Calculated properties

Within DFT (r2SCAN), tetragonal LaPd$_2$Zr (space group P4/mmm) is found to have a plasma energy of 4.88 eV, a root-mean-square Fermi velocity of 4.74 ×10⁵ m/s, a ρ$_{0λ}$ product of 10.9 ×10⁻¹⁶ Ω m², a ħω_p,min of 3.83 eV, a highest plasma frequency ω$_p$ in any direction of 5.32 eV and an electrical resistivity times electron mean free path (ρ·λ) for transport along the best axis of 9.42 ×10⁻¹⁶ Ω m².